DFT results

| Crystal | Space group | Theory | Bulk modulus [GPa] |
|---|---|---|---|
| trigonal TiSnS3Se | P3m1 | PET-OMat-S+D3(BJ) (machine-learned potential) | 39 |
| tetragonal Ca2ZrPbO6 | P4/mmm | SevenNet-l3i5 (machine-learned potential) | 133 |